DFT results

crystal; space group; system; functional; result
LiRhPb; Pnma; -; DFT-r2SCAN; volume 17.4 Å³ per atom
Na4CoO4; P212121; -; DFT-r2SCAN; energy of formation -1.48 eV per atom
Lu3Ni2TaO9; P212121; compare: mixture; RPBE; band gap in RPBE 0.97 eV
Rb2CuInCl6; I4/mmm; -; DFT-HSE06; computed least direct gap 1.36 eV